When Fr2KRuF6 (Fm-3m) is calculated with r2SCAN, the calculated band gap is 0.8 eV. When Cs2PaIBr5 (I4mm) is calculated with r2SCAN+rVV10, the calculated band gap is 1.3 eV. We ran r2SCAN on Rb2Be(SO4)2·2H2O (P2_1/c, #14) and found that its calculated band gap is 5.8 eV. We ran HSE06 on Li5Mn5O12 (C2/m) and found that its calculated band gap is 2.2 eV. We ran r2SCAN+U+rVV10 on α-MoCl3 (C2/m) and found that its calculated band gap is 3.7 eV. When Zr4VN4 (I4/m, #87) is calculated with HSE06, the calculated band gap is 0.0 eV. We ran r2SCAN on Ta2MnAl3 (P6_3/mmc, #194) and found that its calculated band gap is 0.0 eV. When Sr3Zn3Si2 (Cmcm, #63) is calculated with r2SCAN, the calculated band gap is 0.0 eV.